Simulation summary

MACE-MPA-0 (machine-learned potential) predicts that CoPt3Ti3Al (C222, orthorhombic) has a softest optical mode frequency at q = 0 (negative if unstable) of 63.69 cm-1.

MACE-MPA-0 (machine-learned potential) predicts that Ti2Hf2O7 (C2/m, monoclinic) has a softest optical mode frequency at q = 0 (negative if unstable) of -44.72 cm-1.

MACE-MPA-0 (machine-learned potential) gives BaPbTa2O6 (P4/mmm, tetragonal) a softest optical mode frequency at q = 0 (negative if unstable) of 51.67 cm-1.

DFT-PBEsol predicts that TiSi (titanium monosilicide) (Cmmm, orthorhombic) (+0.5% strain applied along the [001] axis) has a softest optical mode frequency at q = 0 (negative if unstable) of 149.8 cm-1.

DFT-PBEsol predicts that CaLaCo4Ge4 (P4/mmm, tetragonal) has a softest optical mode frequency at q = 0 (negative if unstable) of 90.65 cm-1.

rVV10 gives CF4 (carbon tetrafluoride) (C2/c, monoclinic) (pressurized to 8 GPa) a softest optical mode frequency at q = 0 (negative if unstable) of 95.51 cm-1.

PET-OMat-S (machine-learned potential) predicts that PbHgSSe (P3m1, trigonal) has a softest optical mode frequency at q = 0 (negative if unstable) of 15.49 cm-1.

hybrid DFT (HSE06) predicts that Sr4Zn3Ga (Pmm2, orthorhombic) has a softest optical mode frequency at q = 0 (negative if unstable) of 39.36 cm-1.

SevenNet-0 (machine-learned potential) predicts that In2Al10AsP7Sb4 (Cm, monoclinic) has a softest optical mode frequency at q = 0 (negative if unstable) of 27.71 cm-1.

MACE-MPA-0 (machine-learned potential) predicts that Mg4HgS5 (R-3m, rhombohedral) has a softest optical mode frequency at q = 0 (negative if unstable) of -39.89 cm-1.

PET-OMat-S (machine-learned potential) predicts that TiFe2Al (P4/mmm, tetragonal) (-2.25% (100) biaxial strain) has a softest optical mode frequency at q = 0 (negative if unstable) of 198.6 cm-1.

r2SCAN+D3(BJ) gives C7H4NiO2S7 (C2/c) (at 1 GPa) a softest optical mode frequency at q = 0 (negative if unstable) of 40.06 cm-1.

MACE-MPA-0 (machine-learned potential) gives CoPtPdCu (F-43m, cubic) a softest optical mode frequency at q = 0 (negative if unstable) of 119.8 cm-1.

DFT-PBEsol predicts that Ce2NOCl (P3m1, trigonal) has a softest optical mode frequency at q = 0 (negative if unstable) of 112.2 cm-1.

MACE-MPA-0 (machine-learned potential) predicts that Fe2Co2Ni5 (C2/m, monoclinic) has a softest optical mode frequency at q = 0 (negative if unstable) of 158.0 cm-1.

optB88-vdW gives KHBr2 (I4/mcm, tetragonal) a softest optical mode frequency at q = 0 (negative if unstable) of 30.91 cm-1.